Simulation summary

Calculations on the (110) surface of La2InGa [P4/mmm] (10.7 Å film) with PET-OMat-S (machine-learned potential) yield a surface formation energy of 0.69 J m⁻².

With EAM (force field), we obtain for the (11-20) surface of Co-Pd-Ni compound CoPdNi3 [R3m, rhombohedral] (thickness t = 3.8 Å) a surface formation energy of 1.96 J m⁻².